First-principles data

amorphous SiO2 with 4.1 OH per nm², etch step (*O)3SiF + HF(g) + MeOH(g) → (*O)2SiF2 + *OH + CH3OH(g) (HF breaking the Si-O back bond, with MeOH as the proton's relay), at the Si that starts bonded to F at 1.58, O at 1.60, O at 1.61 and O at 1.63 Å, whose 1.63 Å bond breaks, 1.45 nm² cell | rev-vdW-DF2//r²SCAN+rVV10 (remark: r2SCAN+rVV10 missed its lab check on barriers; one patch of a glass that a learned potential made; one site of one small amorphous model; the reference surface relaxed to a lower form; the surface is metastable, as it has a lower form) | energy barrier from the adsorbed reactants to the transition state 0.67 eV | TS energy relative to isolated reactants -0.65 eV | reverse activation energy relative to the adsorbed products 1.34 eV | effective barrier (largest energy rise from an earlier to a later state along the pathway, including desorption) 0.71 eV